Calculations on tetragonal HfRu2Cu (space group P4/mmm) (under 12 GPa pressure) with HSE yield an electronic density of states near the Fermi level (within about 0.2 eV) of 0.592 states/eV per atom.

With GGA-PBEsol, we obtain for tetragonal Co2Al3 (space group I4/mmm) (under 4.5 GPa pressure) an electronic density of states near the Fermi level (within about 0.2 eV) of 0.474 states/eV per atom, a spin polarization near the Fermi level of -6.45 %, a largest single-site spin moment (m_max) of 0.510 μ_B, a MCA energy (positive for easy-axis anisotropy) of 0.010 meV/atom, an E_MCA/V (easy axis positive) of 0.134 MJ/m³ and an orbital moment m_orb of the most strongly magnetic element of 0.023 μ_B.

With r²SCAN, we obtain for monoclinic Nb2VSiGe5 (space group C2) an electronic density of states near the Fermi level (within about 0.2 eV) of 0.428 states/eV per atom, a Hill shear modulus of 119.9 GPa, an E_Hill of 286.3 GPa, a Poisson's ratio (Hill) of 0.194, a longitudinal wave velocity of the polycrystalline aggregate of 6.470 km/s and a transverse acoustic velocity vT in polycrystalline form of 3.985 km/s.

Calculations on theta-Al2Cu (space group I4/mcm) (under biaxial strain of -1.2% in the (100) plane) with GGA-PBEsol yield an electronic density of states near the Fermi level (within about 0.2 eV) of 0.330 states/eV per atom, a strain energy of 2.845 meV/atom and a ⟨σ∥⟩ (tension positive) of -2.762 GPa.

With WC, we obtain for tetragonal VCo2Pb (space group I4/mmm) (keeping the VCo2Ge lattice) an electronic density of states near the Fermi level (within about 0.2 eV) of 1.407 states/eV per atom, a ⟨vF⟩ of 1.485 10⁵ m/s, a spin polarization near the Fermi level of 9.55 % and a largest single-site spin moment (m_max) of 0.758 μ_B.

With DFT-LDA, we obtain for trigonal NbZrSTe3 (space group P3m1) an electronic density of states near the Fermi level (within about 0.2 eV) of 0.745 states/eV per atom.

Calculations on rhombohedral AlGa (space group R-3m) (under biaxial strain of -1.5% in the (0001) plane) with DFT-LDA yield an electronic density of states near the Fermi level (within about 0.2 eV) of 0.395 states/eV per atom and a ⟨vF⟩ of 13.99 10⁵ m/s.

With optB86b-vdW, we obtain for orthorhombic tantalum(IV) selenide (TaSe2) (space group Fmm2) (+2% biaxial strain in (010), no Poisson relaxation) an electronic density of states near the Fermi level (within about 0.2 eV) of 0.861 states/eV per atom and a ⟨vF⟩ of 2.516 10⁵ m/s.